DFT results

Crystal, Method, Closest O(ads)–Ir(surf) contact [angstrom], Closest C(ads)–Ir(surf) contact [angstrom], d_max(O-C) within the adsorbate [angstrom], Intramolecular C–C bond length of the adsorbed species [angstrom]
OC(O)CC(O)O on Ir(100), rev-vdW-DF2, 2.10, 2.08, 1.44, 1.50